## an O vacancy with added S near the interface of amorphous SiO2 on amorphous InGaZnO4, 1.3 Å into the amorphous InGaZnO4 from interface 1
DFT-HSE06 results
remark: one site in one model
net spin moment (charge state +4): 0.00 μB
length of the S atom's shortest bond, to O (charge state +4): 1.556 Å
intrinsic atomic orbital (IAO) charge of the S atom (charge state +4): 0.89 e

## Si-for-C substitution in the near-interface region of the SiO2/4H-SiC(1-100) stack, site with 1 O and 3 Si neighbors in amorphous SiO2, 0.2 Å away from interface 1
DFT-HSE06 results
remark: one site in one model
net spin moment (charge state 0): 0.00 μB
length of the Si atom's shortest bond, to O (charge state 0): 1.645 Å
intrinsic atomic orbital (IAO) charge of the Si atom (charge state 0): 0.37 e